DFT results

| formula | space group | case | theory | remark | formation energy [eV] |
|---|---|---|---|---|---|
| Si3CGe2 | No. 119 | neutral missing Si atom (next to 2 Ge and 2 Si), 30-atom cell, from the pure elements | GGA-PBEsol | - | 0.89 |
| Fe3CoB2 | No. 42 | neutral missing B atom, under +1.6% of biaxial strain in the (010) plane ({110} on the underlying tetragonal axes), 24-atom cell, from the pure elements | MACE-MPA-0 (machine-learned potential) | - | 1.64 |
| Sc4YN5 | C2/m | neutral Sc vacancy (site 2 of 2), 50-atom cell, from the pure elements | GGA-PBE | - | 8.93 |
| As4S3Se3 | - | neutral S vacancy (site 2 of 3) in a sheet, 30-atom cell, from the pure elements | RPBE+D3 | doubtful: it includes the strain energy of another functional's geometry | 1.06 |